| formula | space group | system | method | specific surface energy [J/m2] |
|---|---|---|---|---|
| Ir8Ni8Sc6Si7(331) surface | Fm-3m | nonmagnetic calculation | r²SCAN | 2.1 |
| MgFe4P2 | Pnnm | (010) surface | r²SCAN | 1.8 |
| HfSnSe3 | Pnma | (100) surface | r²SCAN | 0.1 |
| Ca2S4Sn(112) surface | I-4 | - | r2SCAN+rVV10 | 0.3 |
| AlFeMn(102) surface | I4mm | - | r²SCAN | 1.9 |
| InCr2W2O3F9 | R32 | (01-18) surface | r2SCAN+U | 1.1 |
| F8Mn3Pd(02-21) surface | R-3 | - | r²SCAN | 0.6 |
| Nb2Mn | P42/mnm | (210) surface | r²SCAN | 2.5 |